Computed values

## CaAg₂ intermetallic (Imma), biaxially strained by +2% in the (001) plane, cell otherwise fixed
CHGNet 0.3.0 (machine-learned potential) results
E(ε) − E(0): 4.660 meV atom⁻¹
avg. in-plane stress (+ = tension): 1.556 GPa

## Ca2FeO3Cl (P4/nmm), -1% biaxial strain in the (001) plane
SevenNet-l3i5 (machine-learned potential) results
E(ε) − E(0): 1.769 meV atom⁻¹
avg. in-plane stress (+ = tension): -1.863 GPa